Simulation summary

[DFT (r2SCAN)] Ni2PdPtGe2 (P4mm): mean Ni Bader volume = 10.8 Å3, mean Pd Bader volume = 16.1 Å3, mean Pt Bader volume = 18.7 Å3, mean Ge Bader volume = 12.4 Å3
[DFT (r2SCAN)] TiMnRh2 (Fm-3m): mean Ti Bader volume = 9.2 Å3, mean Mn Bader volume = 10.8 Å3, mean Rh Bader volume = 18.6 Å3
[DFT (r2SCAN)] Mg2Au8Sn (Immm): mean Mg Bader volume = 5.6 Å3, mean Au Bader volume = 21.9 Å3, mean Sn Bader volume = 16.3 Å3
[DFT (r2SCAN)] ZnB3O4(OH)3 (P21/c): mean Zn Bader volume = 10.5 Å3, mean H Bader volume = 1.7 Å3, mean B Bader volume = 1.3 Å3, mean O Bader volume = 14.6 Å3
[DFT (r2SCAN)] NbIrAuZn (P4mm): mean Nb Bader volume = 13.3 Å3, mean Ir Bader volume = 18.5 Å3, mean Au Bader volume = 19.9 Å3, mean Zn Bader volume = 10.8 Å3
[r²SCAN+rVV10] C14H18N2OS (P-1): mean C Bader volume = 9.8 Å3, mean H Bader volume = 6.6 Å3, mean O Bader volume = 13.3 Å3, mean N Bader volume = 12.3 Å3, mean S Bader volume = 31.8 Å3
[DFT (r2SCAN)] HgHF3 (P21/c): mean Hg Bader volume = 17.6 Å3, mean H Bader volume = 0.8 Å3, mean F Bader volume = 14.3 Å3
[DFT (r2SCAN)] IrAu2Sn6 (Immm): mean Ir Bader volume = 24.9 Å3, mean Au Bader volume = 25.4 Å3, mean Sn Bader volume = 23.2 Å3
[DFT (r2SCAN)] Y3Fe7B2 (P63/mmc): mean Y Bader volume = 14.6 Å3, mean Fe Bader volume = 14.9 Å3, mean B Bader volume = 10.4 Å3
[DFT (r2SCAN)] Y2PtS (R-3m): mean Y Bader volume = 15.2 Å3, mean Pt Bader volume = 33.2 Å3, mean S Bader volume = 28.6 Å3
[DFT (r2SCAN)] Ce8VS17 (C2/m): mean Ce Bader volume = 18.1 Å3, mean V Bader volume = 9.5 Å3, mean S Bader volume = 25.5 Å3
[r²SCAN+rVV10] FrEuCl3 (P4/mbm): mean Fr Bader volume = 45.2 Å3, mean Eu Bader volume = 19.8 Å3, mean Cl Bader volume = 35.9 Å3
[DFT (r2SCAN)] Eu3(BH4)3(BO3) (Cmc21): mean Eu Bader volume = 19.1 Å3, mean H Bader volume = 9.8 Å3, mean B Bader volume = 3.3 Å3, mean O Bader volume = 15.5 Å3
[DFT (r2SCAN)] Nb2VMn5B2 (P4/mbm): mean Nb Bader volume = 13.6 Å3, mean V Bader volume = 11.1 Å3, mean Mn Bader volume = 12.0 Å3, mean B Bader volume = 9.8 Å3
[DFT (r2SCAN)] Ti3Zn2Sn (Cmmm): mean Ti Bader volume = 12.7 Å3, mean Zn Bader volume = 18.4 Å3, mean Sn Bader volume = 25.7 Å3
[DFT (r2SCAN)] Zr6CoRh (I4/mmm): mean Zr Bader volume = 19.5 Å3, mean Co Bader volume = 19.0 Å3, mean Rh Bader volume = 24.2 Å3
[DFT (r2SCAN)] La5PdGa2 (Pbam): mean La Bader volume = 27.2 Å3, mean Pd Bader volume = 33.2 Å3, mean Ga Bader volume = 35.1 Å3
[DFT (r2SCAN)] Sc8Si3Te4Se (R-3m): mean Sc Bader volume = 11.9 Å3, mean Si Bader volume = 31.7 Å3, mean Te Bader volume = 37.0 Å3, mean Se Bader volume = 30.4 Å3
[DFT (r2SCAN)] ScCu5Zn2 (P4/mmm): mean Sc Bader volume = 10.3 Å3, mean Cu Bader volume = 13.7 Å3, mean Zn Bader volume = 13.6 Å3
[r²SCAN+rVV10] Cu2InGaTe2Se2 (C2): mean Cu Bader volume = 16.2 Å3, mean In Bader volume = 22.4 Å3, mean Ga Bader volume = 16.6 Å3, mean Te Bader volume = 36.3 Å3, mean Se Bader volume = 30.2 Å3
[DFT (r2SCAN)] Na2CuZnF8 (Cmmm): mean Na Bader volume = 7.7 Å3, mean Cu Bader volume = 6.9 Å3, mean Zn Bader volume = 8.4 Å3, mean F Bader volume = 14.8 Å3
[DFT (r2SCAN)] dhcp aluminium: mean Al Bader volume = 16.0 Å3
[DFT (r2SCAN)] NaLiHfO3 (C2/c): mean Na Bader volume = 7.3 Å3, mean Li Bader volume = 3.3 Å3, mean Hf Bader volume = 10.1 Å3, mean O Bader volume = 15.4 Å3
[DFT (r2SCAN)] Sr2GaSn6 (Amm2): mean Sr Bader volume = 20.9 Å3, mean Ga Bader volume = 21.6 Å3, mean Sn Bader volume = 34.0 Å3
[r²SCAN+U] Rb2LiMoF6 (Fm-3m): mean Rb Bader volume = 22.3 Å3, mean Li Bader volume = 3.2 Å3, mean Mo Bader volume = 12.2 Å3, mean F Bader volume = 14.2 Å3
[DFT (r2SCAN)] CaLaIrCu (Amm2): mean Ca Bader volume = 14.7 Å3, mean La Bader volume = 24.8 Å3, mean Ir Bader volume = 32.6 Å3, mean Cu Bader volume = 23.2 Å3
[r²SCAN+U] In2WO4 (P-3m1): mean In Bader volume = 28.2 Å3, mean W Bader volume = 11.4 Å3, mean O Bader volume = 16.9 Å3
[DFT (r2SCAN)] Ca2NiIrN2 (P42/mnm): mean Ca Bader volume = 12.5 Å3, mean Ni Bader volume = 16.7 Å3, mean Ir Bader volume = 25.9 Å3, mean N Bader volume = 12.9 Å3
[DFT (r2SCAN)] TaFe4Sn (F-43m): mean Ta Bader volume = 15.7 Å3, mean Fe Bader volume = 12.4 Å3, mean Sn Bader volume = 18.5 Å3
[r²SCAN+rVV10] CuGaZrTe3 (P21/m): mean Cu Bader volume = 14.7 Å3, mean Ga Bader volume = 21.8 Å3, mean Zr Bader volume = 15.1 Å3, mean Te Bader volume = 35.9 Å3
[DFT (r2SCAN)] CaAg4Zn (Pmma): mean Ca Bader volume = 14.5 Å3, mean Ag Bader volume = 22.2 Å3, mean Zn Bader volume = 14.5 Å3
[r²SCAN+rVV10] Ba3Sr2LaTe6 (C2/m): mean Ba Bader volume = 29.4 Å3, mean Sr Bader volume = 20.8 Å3, mean La Bader volume = 25.2 Å3, mean Te Bader volume = 52.3 Å3